Calculations on a single Al adatom on Al(111) with 25% of the surface-layer atoms replaced by Ni with r²SCAN+rVV10 (remark: a lower site may have been missed; the adatom is metastable, as it's lower once it enters or rearranges the surface; the adatom is partly embedded, or the surface buckles under it; the clean slab's structure differs between functionals; the added element's arrangement is assumed) yield an energy change for site exchange with a surface atom of -0.705 eV.